Calculated properties

Q: What does DFT-LDA give for Mg3Hg3S2Te4 [P3m1] (remark: doubtful: it includes the strain energy of another functional's geometry)?
A: The heat of formation is -0.6 eV/atom.

Task: estimate the MACE-MPA-0 (machine-learned potential) result for NV4 [Pm-3m, #221] (biaxially strained by -1% in the (110) plane).
Answer: atomic volume 12 Å³/atom

Task: estimate the DFT (PBEsol) result for AlAs7Ga2In4 [C2, #5] (biaxially strained by -1.6% in the (001) plane) (remark: doubtful: the gap is so narrow that the bands may be inverted).
Answer: average electron effective mass 0.02 mₑ

Task: estimate the vdW-DF2 result for ordered Ta0.5Nb0.5As [Imm2, #44] (biaxially strained by +2.4% in the (001) plane).
Answer: atomic volume 20 Å³/atom

Q: What does AM05 give for FeNb3 [P4/mmm, #123]?
A: The DOS near EF (about ±0.2 eV) is 0.799 states/eV per atom, the Fermi-surface average of vF is 4.270 10⁵ m/s, the spin polarisation near the Fermi level is 18.46 % and the maximum spin magnetic moment on a single atom is 0.813 Bohr magnetons.

Task: estimate the DFT-LDA result for C3CsMnN3 [Fm-3m, #225].
Answer: magnetic moment 0.1 μB per atom

Q: What does r2SCAN+D3(BJ) give for C6H7N3O3 [P2_1/c, #14] (biaxially strained by +1.6% in the (001) plane)?
A: The unit cell dimension a is 9.168 Å, the b-axis length is 11.40 Å, the unit-cell edge length c is 6.546 Å, the mass per unit volume is 1.643 g/cm^3, the avg. NN distance rNN is 1.130 Å and the d_min(N–first shell) is 1.028 Å.

Task: estimate the DFT (PBEsol) result for Ga2In2B2AsSb5 [Pmm2] (at 4.5 GPa).
Answer: atomic volume 24 Å³/atom

Q: What does HSE06 hybrid DFT give for Co2MoNi7W2 [C2/m, #12] (biaxially strained by -3% in the (010) plane)?
A: The calculated band gap is 0.0 eV.

Q: What does HSE06+D3 give for BC5Cl2MnO5 [Fdd2, #43]?
A: The longest O–X distance (X = first-shell neighbor) is 1.143 Å.

Task: estimate the r2SCAN meta-GGA result for Au2LaLi2 [I4/mmm, #139] (ε_biax = +1.6% in the (001) plane, all other strains zero).
Answer: avg. NN distance rNN 2.841 Å, d_min(Li–first shell) 2.745 Å and longest Li–X distance (X = first-shell neighbor) 2.883 Å

Task: estimate the r2SCAN meta-GGA result for Cs2NiO6Te [P-3m1, #164] (pressurized to 8 GPa).
Answer: atomic volume 16 Å³/atom